DFT results

r²SCAN gives SrNiP (P213) a plasma frequency of 1.36 eV, an rms electron group velocity at EF of 2.22 ×10⁵ m/s and a resistivity–mean free path product (ρλ) of 61.9 ×10⁻¹⁶ Ω m².

r²SCAN gives AsCoTa4 (I422, No. 97) a density of states at the Fermi energy of 0.31 per eV per atom.

r²SCAN gives CaF6Rh (P312, No. 149) a convex hull distance ΔE_hull of 0.0 meV/atom, a cohesive energy of the solid of 4.27 eV atom⁻¹ and a mass per unit volume of 3.72 g/cm^3.

r²SCAN gives Hf4NbScSi4 (P4/m, No. 83) a stiffness coefficient c16 of -4.4 GPa.